L12 Al3Sc(111) / 1 atomic plane of rock-salt TiN(001) / L12 Al3Sc(111) junction, stacked bottom to top, 3:10:3 surface unit cells, max. strain 2.3%, parallel close-packed directions, aligned electrodes
functional: r2SCAN
remark: an idealized interface
out-of-plane separation Δz between the adjoining surfaces of TiN and the upper Al<sub>3</sub>Sc: 2.58 Å
minimum N-Al distance at the interface between the TiN and the upper Al<sub>3</sub>Sc: 2.01 Å
minimum N-Sc distance at the interface between the TiN and the upper Al<sub>3</sub>Sc: 2.20 Å
minimum Ti-Al distance at the interface between the TiN and the upper Al<sub>3</sub>Sc: 2.71 Å
minimum Ti-Sc distance at the interface between the TiN and the upper Al<sub>3</sub>Sc: 3.12 Å

saddle point for MoF<sub>6</sub> + SiH<sub>3</sub>NHSiH<sub>3</sub> → Mo(N(SiH<sub>3</sub>)<sub>2</sub>)F<sub>5</sub> + HF on the gas-phase potential energy surface, singlet path; second reactant: a molecular model of an imide bridge; surface modeled: silicon nitride
functional: ωB97X-D3(BJ)
unsigned imaginary frequency ν<sub>i</sub>: 392 1/cm
net Hirshfeld charge on the first reactant moiety: -0.03 e

OH-terminated amorphous SiO<sub>2</sub> (4.1 OH nm⁻²), reaction O-[C5H13O2Si]* + HfCl4 → O-HfCl3* + [C5H13O2Si]Cl at a full inhibitor layer of trimethoxy(propyl)silane (bound by Si(nPr)(OMe)3 + H* → SiC5H13O2* + CH4O; 2.8 per nm²), less one molecule per cell,, cell footprint 1.45 nm²
functional: HSE06-D3(BJ)//r2SCAN+rVV10
remark: not checked against measurements; an unconfirmed saddle; one patch of a glass that a learned potential made; the slab has a lower form
TS energy relative to separated reactants: 0.89 eV
surface reaction barrier starting from the adsorbed state: 2.24 eV

regular Si-N bond near the interface of Si2N2O on Si(001), 2.2 Å into the amorphous Si2N2O from interface 1, total charge 0, reaction: Si-N + HF → Si-F + H-N
functional: r2SCAN+rVV10
remark: one path at one site in one model; the bonds that change differ from those named; may include a change elsewhere in the stack; more than one step, with one saddle converged; not checked against measurements
forward reaction barrier: 0.51 eV
reverse activation energy: 2.33 eV